Simulation summary

amorphous form of InGaZnO$_4$, H atom (neighbours Zn at 1.79 Å (which has 4 O), In at 1.97 Å (4 O); nearest O at 2.63 and 2.71 Å) at interstitial H (charge -1; as H on metal; nearest metals Zn at 1.8 Å, In at 2.0 Å, Ga at 2.8 Å, Ga at 3.1 Å and In at 3.2 Å)
functional: r²SCAN
remark: such values missed their lab check, which had only other elements; a learned potential made the glass; usually not the lowest form at this charge
²H QCC (C_Q): 0.053 MHz
electric field gradient asymmetry parameter: 0.12